HSE06 run on Ag3Pt4W (space group I4/mmm, #139) finished: electronic density of states near the Fermi level (within about 0.2 eV) = 0.304 states/eV per atom, arithmetic mean of the Voigt and Reuss shear moduli = 69.61 GPa, modulus of elasticity (Hill average) = 184.8 GPa, C11 = 246.4 GPa, C12 = 151.6 GPa, C13 = 145.8 GPa
WC run on Sn2Pt5 (space group P4/mmm, #123) finished: electronic density of states near the Fermi level (within about 0.2 eV) = 0.200 states/eV per atom
LAK run on GeSb2Se2Te2 (space group R-3m, #166) (remark: doubtful: the average over energy may be far from the value at the Fermi level itself, and can even change the other way) finished: electronic density of states near the Fermi level (within about 0.2 eV) = 0.461 states/eV per atom
LDA run on Zr2Ti2C3 (space group C2/m), +1.5% shear strain between [001] and [010] finished: electronic density of states near the Fermi level (within about 0.2 eV) = 0.457 states/eV per atom
HSE06 run on Ni2Co3Ru3 (space group Immm, #71), same cell size and shape as Fe3Co3Ni2 finished: electronic density of states near the Fermi level (within about 0.2 eV) = 0.356 states/eV per atom, DOS spin polarization near E_F = -39.34 %, maximum site-projected spin moment = 2.343 μB
r2SCAN run on Al4IrCo2 (space group R-3m, #166) finished: electronic density of states near the Fermi level (within about 0.2 eV) = 0.587 states/eV per atom, arithmetic mean of the Voigt and Reuss shear moduli = 98.60 GPa, modulus of elasticity (Hill average) = 247.6 GPa, C11 = 323.1 GPa, C12 = 109.0 GPa, C13 = 86.67 GPa
r²SCAN+SOC run on Rh3Pu (space group Pm-3m, #221), +3.6% (111) biaxial strain, out-of-plane dimension fixed finished: electronic density of states near the Fermi level (within about 0.2 eV) = 2.842 states/eV per atom, average Fermi velocity = 1.137 10⁵ m/s, elastic strain energy = 55.01 meV per atom, average of the two in-plane principal stresses (tension taken as positive) = 13.92 GPa
LDA run on IrHf2Si2 (space group C2/m, #12), 8 GPa finished: electronic density of states near the Fermi level (within about 0.2 eV) = 0.467 states/eV per atom
PBEsol run on Ni4PtCo2Fe (space group Pmmm, #47) finished: electronic density of states near the Fermi level (within about 0.2 eV) = 1.089 states/eV per atom, DOS spin polarization near E_F = -63.35 %, arithmetic mean of the Voigt and Reuss shear moduli = 109.6 GPa, modulus of elasticity (Hill average) = 284.0 GPa, maximum site-projected spin moment = 2.696 μB, ν_VRH = 0.295
WC run on FeSi (space group P6_3/mmc, #194), from an initial WZ structure finished: electronic density of states near the Fermi level (within about 0.2 eV) = 1.092 states/eV per atom, average Fermi velocity = 2.774 10⁵ m/s, DOS spin polarization near E_F = -50.29 %, maximum site-projected spin moment = 1.363 μB
PBEsol run on Pt3Au3NiSn (space group Amm2) finished: electronic density of states near the Fermi level (within about 0.2 eV) = 0.615 states/eV per atom, DOS spin polarization near E_F = -28.24 %, maximum site-projected spin moment = 0.292 μB
SG4 run on Y3B (space group R-3m, #166), same cell size and shape as Y3C finished: electronic density of states near the Fermi level (within about 0.2 eV) = 1.610 states/eV per atom, average Fermi velocity = 2.067 10⁵ m/s
r2SCAN run on CuYO3 (space group R-3c, #167) finished: electronic density of states near the Fermi level (within about 0.2 eV) = 0.224 states/eV per atom
PBEsol run on VAg2BeSe4 (space group I-4, #82) finished: electronic density of states near the Fermi level (within about 0.2 eV) = 0.327 states/eV per atom, DOS spin polarization near E_F = 100 %, maximum site-projected spin moment = 1.119 μB
WC run on CrPt7 (space group Fm-3m) finished: electronic density of states near the Fermi level (within about 0.2 eV) = 1.517 states/eV per atom, maximum site-projected spin moment = 3.010 μB
TASK run on Sb2Ga2Se3Te3 (space group R3m) finished: electronic density of states near the Fermi level (within about 0.2 eV) = 0.063 states/eV per atom
TASK run on GaB3N3As (space group P3m1, #156) finished: electronic density of states near the Fermi level (within about 0.2 eV) = 0.034 states/eV per atom
r2SCAN run on Al3AuIn3Ge2 (space group P-62m, #189) (remark: doubtful) finished: electronic density of states near the Fermi level (within about 0.2 eV) = 0.326 states/eV per atom
BLYP run on W2Nb3 (space group I4/mmm, #139) finished: electronic density of states near the Fermi level (within about 0.2 eV) = 0.858 states/eV per atom
HSE06 run on MoSnS4 (space group P2/m, #10) (remark: doubtful: a missing or small moment may come from starting with too little spin, or none) finished: electronic density of states near the Fermi level (within about 0.2 eV) = 0.294 states/eV per atom
r2SCAN run on Ga4Ba3Si2 (space group C2/m, #12) finished: electronic density of states near the Fermi level (within about 0.2 eV) = 0.420 states/eV per atom
SCAN+rVV10 run on tetrataenite (FeNi) finished: electronic density of states near the Fermi level (within about 0.2 eV) = 0.574 states/eV per atom, average Fermi velocity = 5.513 10⁵ m/s, DOS spin polarization near E_F = -54.01 %, maximum site-projected spin moment = 2.862 μB; vs expt.: Fe0.5Ni0.5 (alloy, Fm-3m): ordered moment = 2.54 μB (single crystal, for Fe, 300 K, disordered, neutron scattering)
SCAN run on C40 VSi2, biaxial ε_∥ = +0.5%, (11-20) plane finished: electronic density of states near the Fermi level (within about 0.2 eV) = 0.556 states/eV per atom
PBEsol run on Au2Nb3 (space group I4/mmm, #139), biaxial ε_∥ = +0.5%, (001) plane finished: electronic density of states near the Fermi level (within about 0.2 eV) = 0.672 states/eV per atom, elastic strain energy = 0.727 meV per atom, average of the two in-plane principal stresses (tension taken as positive) = 1.466 GPa
PBEsol run on MoRu2TiN4 (space group P-3m1, #164), same cell size and shape as CrRu2MoN4 finished: electronic density of states near the Fermi level (within about 0.2 eV) = 0.728 states/eV per atom
r²SCAN+rVV10 run on NiPd5Si3 (space group I-4m2) finished: electronic density of states near the Fermi level (within about 0.2 eV) = 0.445 states/eV per atom
PBEsol+SOC run on Ru3Pt2Ni (space group P3m1) finished: electronic density of states near the Fermi level (within about 0.2 eV) = 1.242 states/eV per atom
r²SCAN+SOC run on YLuAu6 (space group Pmm2), +0.75% uniaxial strain along [001] finished: electronic density of states near the Fermi level (within about 0.2 eV) = 0.326 states/eV per atom, elastic strain energy = 0.388 meV per atom, uniaxial stress (tension positive) = 0.826 GPa
PBEsol run on AlHf4C2Se (space group P-6m2, #187) finished: electronic density of states near the Fermi level (within about 0.2 eV) = 0.196 states/eV per atom
HISS run on Pb2Ag2LaCa (space group P-3m1, #164) finished: electronic density of states near the Fermi level (within about 0.2 eV) = 0.316 states/eV per atom
v2-sregTM run on TiTe3 (space group P2_1/m, #11), +3% [100] uniaxial strain, lateral dimensions fixed finished: electronic density of states near the Fermi level (within about 0.2 eV) = 0.353 states/eV per atom
PBEsol+SOC run on Pd3LuB (space group Pm-3m, #221) finished: electronic density of states near the Fermi level (within about 0.2 eV) = 0.553 states/eV per atom